In experiments on V2O5 (Pmmn), the formation enthalpy is -370.6 kcal/mol (298.15 K). We ran r²SCAN on alpha-divanadium pentoxide [Pmmn, #59] and found that its formation energy from the elements is -2.47 eV per atom.

When CeLi2MoN4 [I-42m, #121] is calculated with r²SCAN, the formation energy from the elements is -0.96 eV per atom.

When rhombohedral barium metatitanate [R3m, #160] is calculated with GGA-PBEsol, the lowest principal piezoelectric d coefficient (E ∥ polar axis) is 6.2 pC/N, the k²_max (thickness-shear mode) is 74.4 %, the maximum effective transverse piezoelectric coefficient e31,f is 12.04 C/m2 and the (e31,f²/ε)_max is 95.2 GPa.

We ran r²SCAN on CaBe2Ge2-type As2Ni2Pr (remark: 4f moments left out) and found that its magnetic moment per atom is 0.00 μB/atom.

We ran r²SCAN on PbPdF6 [R-3] and found that its pressure derivative of the average refractive index (dn/dP) is 10.67 10⁻³ per GPa, its maximum acousto-optic figure of merit M2 for longitudinal waves is 41.66 10⁻¹⁵ s³/kg and its maximum Brillouin figure of merit n⁷p²/(ρv) is 222.2 10⁻⁹ m² s/kg.

We ran r²SCAN on NaPd3Sb2 [P6mm, #183] and found that its average volume per atom is 21.0 Å³/atom.

When AcBiRh [F-43m, #216] is calculated with the learned potential PET-MAD, at its own relaxed structure and not DFT's, the MLIP-relaxed volume is 29.17 Å³/atom, the E_f (MLIP energies, MLIP-relaxed geometries) is -0.656 eV per atom and the MLIP energy above competing phases (MLIP-relaxed structures) is 166 meV atom⁻¹.

We ran anisotropic Eliashberg theory in PBEsol on H2NSc2 [P-3m1, #164] and found that its anisotropic Eliashberg Tc is 0.0 K.

When hexagonal elpasolite AlCs2F6Na is calculated with r2SCAN+rVV10, the volumetric mass density is 4.48 g/cc, the formation energy with respect to competing phases is -32 meV atom⁻¹ and the cohesive energy per atom is 4.67 eV per atom.

When AuPd [P-6m2, #187] is calculated with r²SCAN, the magnetic moment per atom is 0.00 μB/atom.

When S6TiZr [Pm, #6] is calculated with r2SCAN, of the electrons alone, the double refraction is 0.784 and the RI is 2.868.

When BiSbO3 [P21/m] is calculated with r²SCAN, the high-frequency dielectric constant is 5.26.

We ran r²SCAN on AsLiTe2 [R-3m, #166] and found that its formation energy from the elements is -0.38 eV per atom.

When Br5Cs3HNa [P6_3/m, #176] is calculated with r2SCAN+rVV10, the average volume per atom is 33.0 Å³/atom.

When YCrB4-type AlB4Yb is calculated with r²SCAN, the magnetic moment per atom is 0.00 μB/atom.

When Hg3In2Se6 [R3, #146] is calculated with HSE06, the calculated bandgap is 0.95 eV.